DFT-r2SCAN run on LaAu₆Al₄ (P-6m2) finished: cell volume per atom = 18.4 Å^3/atom
DFT-r2SCAN run on NbNiCuZn (F-43m) finished: cell volume per atom = 13.2 Å^3/atom
DFT-r2SCAN run on Sc₃Mg₃CuGe₂ (P-62m) finished: cell volume per atom = 18.9 Å^3/atom
DFT-r2SCAN run on Hf₄CuSi₃ (Pmm2) finished: cell volume per atom = 17.0 Å^3/atom
r2SCAN+rVV10 run on K4SnCl6 (R-3c) finished: cell volume per atom = 29.4 Å^3/atom
DFT-r2SCAN run on Ag₃GeO₄ (P-43n) finished: cell volume per atom = 13.7 Å^3/atom
r2SCAN+rVV10 run on RbCmSe₄ (P4/nbm) finished: cell volume per atom = 28.4 Å^3/atom
DFT-r2SCAN run on TiNb2Mo6 (P-1) finished: cell volume per atom = 16.1 Å^3/atom
DFT-r2SCAN run on LaY3Ni2 (C2/m) finished: cell volume per atom = 26.2 Å^3/atom
DFT-r2SCAN run on BaPt₂Ga₃ (Cmcm) finished: cell volume per atom = 20.0 Å^3/atom
DFT-r2SCAN run on BaSrNi2 (Amm2) finished: cell volume per atom = 27.7 Å^3/atom
r2SCAN+rVV10 run on C₁₇H₁₄Cl₂O₃ (P-1) finished: cell volume per atom = 9.9 Å^3/atom